tetragonal Sc₅TlGa₂ (space group I4/mcm, no. 140), (112) slab | r2SCAN | E_vac − EF: 3.0 eV
LaScSb (space group I4/mmm), (001) surface | r2SCAN | E_vac − EF: 2.2 eV
rocksalt HgPo, (331) slab | r2SCAN | E_vac − EF: 4.9 eV
Mg6Ni (space group P-1), (21-1) surface, no spin | r2SCAN | E_vac − EF: 3.8 eV
Nb2Pt (space group P42/mnm), (301) surface | r2SCAN | E_vac − EF: 3.9 eV
hexagonal Y₂In (space group P6₃/mmc, no. 194), (11-20) slab | PBEsol | E_vac − EF: 3.5 eV
rhombohedral Mg₂PdCu₃ (space group R-3m, no. 166), (20-25) slab | r2SCAN | E_vac − EF: 3.8 eV
orthorhombic SrMg₂Rh (space group Cmcm, no. 63), (010) slab | r2SCAN | E_vac − EF: 2.3 eV
orthorhombic Nb₁₄S₅ (space group Pnma, no. 62), (100) slab | PBEsol | E_vac − EF: 4.3 eV
orthorhombic YbAu₃ (space group Pmmn, no. 59), (021) slab | PBEsol | E_vac − EF: 4.0 eV
hexagonal BaPt (space group P6₃/mmc, no. 194), (10-12) slab | r2SCAN+rVV10 | E_vac − EF: 2.5 eV
KCaPt6B2 (space group P6/mmm), (10-11) surface | r2SCAN+rVV10 | E_vac − EF: 3.3 eV